{"formula": "TiAs", "sg": "P6_3/mmc, hexagonal", "xc": "r2SCAN+rVV10", "bulk elastic modulus [GPa]": 131}
{"formula": "BaRuO4", "sg": "I41/a", "xc": "r²SCAN", "bulk elastic modulus [GPa]": 64}